Simulation summary

amorphous silicon aluminum oxide (Al/(Si+Al) = 0.12); r²SCAN+rVV10 (remark: a learned potential made the glass; the cells have voids; this method failed its lab check; its conductivities tend to be low); thermal conductivity (Allen-Feldman, 100 K) 0.458 W/m-K; thermal conductivity (Allen-Feldman, 150 K) 0.644 W/m-K; thermal conductivity (Allen-Feldman, 200 K) 0.773 W/m-K; thermal conductivity (Allen-Feldman, 250 K) 0.868 W/m-K; thermal conductivity (Allen-Feldman, 400 K) 1.04 W/m-K; thermal conductivity (Allen-Feldman, 500 K) 1.10 W/m-K
a-Sb–S (43 at.% Sb and 57 at.% S); r²SCAN+rVV10 (remark: a learned potential made the glass; this method failed its lab check; its conductivities tend to be low); thermal conductivity (Allen-Feldman, 100 K) 0.161 W/m-K; thermal conductivity (Allen-Feldman, 150 K) 0.183 W/m-K; thermal conductivity (Allen-Feldman, 200 K) 0.195 W/m-K; thermal conductivity (Allen-Feldman, 250 K) 0.201 W/m-K; thermal conductivity (Allen-Feldman, 400 K) 0.209 W/m-K; thermal conductivity (Allen-Feldman, 500 K) 0.211 W/m-K
amorphous silicon lanthanum aluminum oxide (La/(Si+La+Al) = 0.19, Al/(Si+La+Al) = 0.14); r²SCAN+rVV10 (remark: a learned potential made the glass; this method failed its lab check; its conductivities tend to be low); thermal conductivity (Allen-Feldman, 100 K) 0.372 W/m-K; thermal conductivity (Allen-Feldman, 150 K) 0.511 W/m-K; thermal conductivity (Allen-Feldman, 200 K) 0.610 W/m-K; thermal conductivity (Allen-Feldman, 250 K) 0.683 W/m-K; thermal conductivity (Allen-Feldman, 400 K) 0.812 W/m-K; thermal conductivity (Allen-Feldman, 500 K) 0.859 W/m-K
amorphous silicon potassium oxide (K/(Si+K) = 0.29); r²SCAN+rVV10 (remark: a learned potential made the glass; this method failed its lab check; its conductivities tend to be low); thermal conductivity (Allen-Feldman, 600 K) 0.766 W/m-K
a-SiBaAlON (22.8 at.% Si, 13.2 at.% Ba, 4 at.% Al, 50.4 at.% O and 9.6 at.% N); r²SCAN+rVV10 (remark: a learned potential made the glass; this method failed its lab check; its conductivities tend to be low); thermal conductivity (Allen-Feldman, 600 K) 0.668 W/m-K
amorphous tantalum hafnium oxide (Hf/(Ta+Hf) = 0.33); r²SCAN+rVV10 (remark: a learned potential made the glass; this method failed its lab check; its conductivities tend to be low); thermal conductivity (Allen-Feldman, 100 K) 0.359 W/m-K; thermal conductivity (Allen-Feldman, 150 K) 0.481 W/m-K; thermal conductivity (Allen-Feldman, 200 K) 0.573 W/m-K; thermal conductivity (Allen-Feldman, 250 K) 0.642 W/m-K; thermal conductivity (Allen-Feldman, 400 K) 0.760 W/m-K; thermal conductivity (Allen-Feldman, 500 K) 0.800 W/m-K
amorphous hafnium aluminum zirconium niobium oxide (Al/(Hf+Al+Zr+Nb) = 0.2, Zr/(Hf+Al+Zr+Nb) = 0.17, Nb/(Hf+Al+Zr+Nb) = 0.07); r²SCAN+rVV10 (remark: a learned potential made the glass; this method failed its lab check; its conductivities tend to be low); thermal conductivity (Allen-Feldman, 100 K) 0.392 W/m-K; thermal conductivity (Allen-Feldman, 150 K) 0.555 W/m-K; thermal conductivity (Allen-Feldman, 200 K) 0.682 W/m-K; thermal conductivity (Allen-Feldman, 250 K) 0.775 W/m-K; thermal conductivity (Allen-Feldman, 400 K) 0.932 W/m-K; thermal conductivity (Allen-Feldman, 500 K) 0.981 W/m-K
amorphous Sb48Ge17Te35; r²SCAN+rVV10 (remark: a learned potential made the glass; this method failed its lab check; its conductivities tend to be low); thermal conductivity (Allen-Feldman, 600 K) 0.159 W/m-K